Simulation summary

formula	symmetry	case	theory	remark	result
bare TiN(100) slab	-	recoil ejection of N from the surface, outermost surface N, 5-fold coordinated to Ti, one run after a 9.635 eV kick straight out along the normal, lateral cell area 0.71 nm², 0 K	r2SCAN molecular dynamics	-	rise of the N (at 4.76 fs) 0.54 Å; rise of the N (at 9.96 fs) 1.07 Å; rise of the N (at 14.99 fs) 1.51 Å; rise of the N (at 22.7 fs) 2.04 Å; rise of the N (at 33.5 fs) 2.56 Å; rise of the N (at 45.77 fs) 3.00 Å
antipolar orthorhombic (Pbca) HfO2 with Gd on 6.25% of the cation sites, Si on 3.12% of the cation sites and compensating vacancies on 1.56% of the O sites	-	stress-free, one quasi-random Hf29Gd2SiO63 cell	r2SCAN+rVV10	not checked against measurements	shortest edge of the pseudocubic cell 5.020 Å; middle edge of the pseudocubic cell 5.077 Å; longest edge of the pseudocubic cell 5.223 Å
gas-phase dissociative electron attachment e⁻ + SbEt2 → SbEt + C2H5⁻	-	-	B2GP-PLYP-D3(BJ)//ωB97X-D3(BJ)	not checked against measurements	thermochemical threshold energy at 0 K 2.40 eV
a-InGaZnO4 obtained at a quenching rate of 270 K ps⁻¹	-	O atom (bonded to 3 In and 1 Ga; 3.28 Å from the defect) at interstitial H (charge +1; as a hydroxyl; nearest metals Ga at 2.3 Å, Ga at 2.5 Å, In at 3.2 Å, Ga at 3.4 Å and In at 3.5 Å)	r²SCAN	such values missed their lab check; a learned potential made the glass; includes a lasting rearrangement of the glass	quadrupole coupling C_Q of ¹⁷O 2.53 MHz; field-gradient asymmetry η 0.44
amorphous In-Ga-Zn oxide (In:Ga:Zn = 3:1:2)	-	Zn atom (bonded to 5 O at 2.00 to 2.17 Å), defect-free, quenched sample 3	r2SCAN with semicore states	such values missed their lab check; a learned potential made the glass; the sign means little, as η is near 1	quadrupole coupling C_Q of ⁶⁷Zn -18.1 MHz
Mo_Al at the Σ5 (210)[001] STGB in L1₂ Al3Sc	-	solute swapped for an Al atom 1.9 Å from the plane of the boundary, one per 1.12 nm² of boundary area	r²SCAN	not checked against measurements	segregation energy from a substitutional site in bulk Al3Sc (negative if bound) -0.85 eV
wurtzite Al0.67Sc0.33N containing 8.33 at.% yttrium relative to total cations	-	fully relaxed, single Al28Sc16Y4N48 SQS	DFT-LDA	-	static permittivity perpendicular to c (at fixed strain) 10.48; static permittivity along c (at fixed strain) 14.86
gaseous 1-C4F8	-	name: octafluoro-1-butene	binary-encounter-Bethe (BEB) theory on Hartree-Fock orbitals with an ωB97M-V threshold	not checked against measurements	electron energy at the peak of the ionization cross section 124 eV
the gas-phase ligand exchange Pt(CH3)3Cp + AlH3 → PtH(CH3)2Cp + AlH2(CH3)	-	-	transition-state theory with Eckart tunneling on ωB97M-V//ωB97X-D3(BJ)	not checked against measurements	log10 of the reaction probability per collision (100 °C, high-pressure limit) -11.5; log10 of the reaction probability per collision (200 °C, high-pressure limit) -10.2; log10 of the reaction probability per collision (300 °C, high-pressure limit) -9.4; log10 of the reaction probability per collision (400 °C, high-pressure limit) -8.8
Nb adatom on a free-standing 1H-MoS2 monolayer with two neighbouring V_S2 column vacancies, top and bottom S missing in each	-	adsorbed state, 77-atom supercell of the sheet	HSE06+rVV10 on r2SCAN+rVV10 geometries	-	highest filled level relative to the vacuum (on the atom's side) -5.65 eV; lowest empty level relative to the vacuum (on the atom's side) -4.74 eV
Hf(NMe2)4 adsorbed on bare anatase TiO2(101)	-	coverage 0.52 per nm², intact	r2SCAN+rVV10	partly dissociated, with a bond stretched by over 18%	shortest bond from adsorbate Hf to surface O 2.08 Å; shortest bond from adsorbate N to surface Ti 2.10 Å; largest change in Hf-N bond length on adsorption 0.370 Å; largest change in C-N bond length on adsorption 0.035 Å; largest change in C-H bond length on adsorption -0.014 Å
solid Rh(C5H4NO2)(CO)2 (C5H4NO2 has SMILES O=c1ccccn1[O-])	-	molecular crystal in the P21/c structure, primitive cell of 4 formula units	rev-vdW-DF2	this method missed its lab check on differences between like compounds; this functional's sublimation energies depend on the pseudopotentials	static sublimation energy (no vibrations) 104.0 kJ/mol; sublimation enthalpy at 298 K (estimated as the static energy minus 2RT) 99.1 kJ/mol; energy to separate the crystal into unrelaxed molecules 106.5 kJ/mol; energy change of a free molecule on relaxing from its shape in the crystal -2.5 kJ/mol
4H-SiC	P63mc, #186	point defect S_C, polytype 4H, h site of the C sublattice, defect charge +2	PBEsol (partly with r2SCAN force constants) + T-matrix	not checked against measurements; the defect's scattering is probably a little low; a weak resonance can come from the cell's size	resonant phonon-scattering frequency 6.8 THz
Al1 Ni1	Pm-3m, #221	free-standing (110) slab, 1.21 nm thick,, thickness: 6 atomic layers, adsorbate: O (ordered, top side only), coverage: 8.6 atoms/nm²	r²SCAN	-	relaxed interlayer spacing (layers 1 and 2 from the top) 2.086 Å; relaxed interlayer spacing (layers 2 and 3 from the top) 2.021 Å; relaxed interlayer spacing (layers 3 and 4 from the top) 2.036 Å
the reactant complex of the gas-phase abstraction Ti(N(CH3)2)4 + OH → Ti(CH3NCH2)(N(CH3)2)3 + H2O	-	doublet	PW6B95-D3(BJ)//ωB97X-D3(BJ)	not checked against measurements	enthalpy at 298 K relative to the separated reactants -205.5 kJ/mol
gas-phase electron-impact dissociative ionization C2H5I + e⁻ → H⁺ + CH2ICH2 + 2e⁻	-	parent molecule: iodoethane	B2GP-PLYP-D3(BJ)//ωB97X-D3(BJ)	this method's mean absolute error is over its lab check's limit	thermochemical threshold energy at 0 K 17.57 eV
amorphous HfO2 with 6.7 F per nm²	-	reaction HfH2* + F* + SiH4(g) → HfH3* + SiH3F(g) at a top Hf atom (originally bonded to 5 F and 1 O), 1.19 nm² cell	r2SCAN+rVV10	not checked against measurements; one patch of a glass that a learned potential made; the surface is metastable, as it has a lower form	reaction energy of the ligand's uptake 0.99 eV
zinc blende InP	F-43m, #216	point defect Zn_i	r2SCAN+rVV10	this charge state isn't settled	distance from the Zn atom to its nearest neighbour, P (charge +1) 2.49 Å
the gas-phase reaction Al(dmap)I2 → AlI2 + dmap	-	dmap: 1-dimethylamino-2-propoxide	ωB97M(2)//PBE0-D3(BJ)	not checked against measurements	reaction enthalpy at 298 K 590.2 kJ/mol
Ta	Im-3m, #229	free-standing (110) slab, 1.17 nm thick,, thickness: 5 atomic layers, top-side adsorbate: ordered Cl at 6.5 atoms/nm², temperature: 300 K, transport direction: [001]	RPBE on rescaled r2SCAN geometries	not checked against measurements	ballistic conductance per width (Fermi level shifted by -0.2 eV) 22.3 G₀/nm; ballistic conductance per width (Fermi level shifted by -0.1 eV) 21.5 G₀/nm; ballistic conductance per width (Fermi level shifted by +0.1 eV) 19.8 G₀/nm; ballistic conductance per width (Fermi level shifted by +0.2 eV) 19.1 G₀/nm
alpha-GeTe	R3m, #160	point defect Se_Te, growth conditions chosen to minimise the dopant's formation energy, chemical potentials of -0.48 eV (Se) and -0.08 eV (Te) referenced to the elements	r2SCAN+rVV10 with HSE06 band edges	not checked against measurements	formation energy with Fermi level at valence band top (charge 0) 0.18 eV; formation energy with Fermi level in mid gap 0.18 eV
α-Al2O3 (surface orientation (0001), no adsorbates)	-	ordered monolayer of the carboxylic acid C7H6O2 (R-COOH → RCOO* + H*, R = phenyl, H* on a surface anion)	r2SCAN+rVV10 on rev-vdW-DF2 geometries	this kind of calculation missed its lab check	packing density with the lowest energy per molecule (out of 2.56, 3.41 and 5.11) 3.41 molecules/nm²
clean tungsten (110) surface	-	reaction MoO2Cl2 → MoOCl2* + O* (dissociative adsorption), 1.13 nm² surface cell	r2SCAN+rVV10	a structure isn't fully relaxed; the saddle covers only a later part of the step	zero-point correction to the activation barrier (from the start of the path) -0.01 eV; zero-point correction to the transition-state energy (relative to the separated reactants) -0.01 eV
(OH + H)/Si(100)-(2×1) with one pair on every dimer and all pairs oriented alike along the row	-	band of the symmetric Si-C stretch of CH3 bonded to Si (mixed with the symmetric Si-O stretch of O bonded to two Si; rock of CH3 bonded to Si; one mode per cell) at the reacting site after the step O-H* + SiMe3(NMe2) → O-SiMe3* + HNMe2, cell area 1.2 nm²	rev-vdW-DF2	the product may have lower forms	mean length of the stretching bonds 1.872 Å